Simulation summary

When CO2 (R-3m) (1.5 GPa) is calculated with PBEsol+D4, the calculated E_g is 6.64 eV.
We ran r2SCAN on KBa2BiO5 (Immm) (-0.5% (010) biaxial strain) and found that its calculated E_g is 2.06 eV.
We ran vdW-DF3-opt2 on LiPdAu3C6N6 (P312) and found that its calculated E_g is 0.00 eV.
We ran SCAN on orthorhombic IrSi and found that its calculated E_g is 0.00 eV.